Calculated properties

When V2MoRu (space group Fm-3m) is calculated with PBEsol+DMFT, the largest paramagnetic-state d-shell local moment at long times is 0.037 μB, the largest instantaneous d-shell magnetic moment is 1.814 μB and the quasiparticle mass enhancement is 1.171.